First-principles data

Task: estimate the DFT (r2SCAN) result for Cs₃AsS₄ [No. 217].
Answer: calculated band gap 2.66 eV

Q: What does G0W0 from r2SCAN give for CsDyCdSe₃ [No. 63] (remark: 4f levels left out)?
A: The calculated excess of the least direct gap over the band gap by G0W0, before the exciton is 0.00 eV.

Task: estimate the diffusion Monte Carlo on cohesion (with LDA's fixed nodes, against r2SCAN) result for KSbS₂ [No. 15].
Answer: correction by diffusion Monte Carlo to the cohesive energy -0.01 eV per atom

Task: estimate the AFQMC on cohesion (with the RPA's size correction) result for Cu₂BeGeS₄ [No. 121].
Answer: cohesive energy by AFQMC 4.005 eV per atom and share of the cohesive energy that comes from correlation 45 %

Q: What does hybrid DFT (HSE06) give for CsYTe₃O₈ [No. 148]?
A: The calculated band gap is 4.64 eV.

Q: What does r2SCAN+rVV10 give for InAlBi2 [I-42d]?
A: The net magnetic moment is 0.00 μB/atom.

Q: What does r2SCAN+rVV10 give for cotunnite-type CaH₂?
A: The net magnetic moment is 0.00 μB/atom.

In the lab, CaAl2O4 (orthorhombic) shows a formation enthalpy of -2326 kJ/mol.
Task: estimate the r2SCAN+rVV10 result for CF-type CaAl₂O₄.
Answer: formation energy -3.36 eV/atom

Task: estimate the G0W0 from r2SCAN (with r2SCAN's spin-orbit coupling added) result for CaLa₂Te₄ [No. 122].
Answer: calculated least direct gap by G0W0 with spin-orbit coupling 1.99 eV and calculated excess of the least direct gap over the band gap by G0W0 with spin-orbit coupling 0.02 eV

Q: What does hybrid DFT (HSE06) give for Sr9Ag2Cd4O14 [C2/m]?
A: The calculated band gap is 2.83 eV.

Q: What does DFT (r2SCAN) give for the (122) surface of Fe7Co4Ga [P-1]?
A: The work function is 4.83 eV.

Q: What does r2SCAN+rVV10 give for elpasolite Cs₂LiYBr₆?
A: The net magnetic moment is 0.00 μB/atom.

Q: What does PBEsol+DMFT at 600 K with a fixed double counting, paramagnetic give for Y₃Ni₆Ge₂ [No. 229]?
A: The paramagnet's gap by DMFT is 0.0 eV, the mass enhancement by DMFT is 1.28, the electronic heat capacity coefficient γ by DMFT, per formula unit is 14.0 mJ/(mol K²), the largest instantaneous local moment along one axis by DMFT is 1.01 μB and the paramagnet's largest lasting local moment along one axis by DMFT is 0.08 μB.

Q: What does hybrid DFT (HSE06) give for Ca₃P₄ [No. 43]?
A: The calculated band gap is 1.44 eV.

Q: What does derived from DFT (r2SCAN) give for Sr₃N₂ [No. 206]?
A: The band gap of the r2SCAN run from which G0W0 starts is 0.71 eV.

Q: What does r2SCAN+U+rVV10 give for Sr₄Cu₂O₇ [No. 14]?
A: The volume is 13.7 Å³/atom.